* rock-salt strontium oxide (No. 225): GW (G₀W₀@r²SCAN) calculated energy gap 5.08 eV; vs observed: band gap 5.8 eV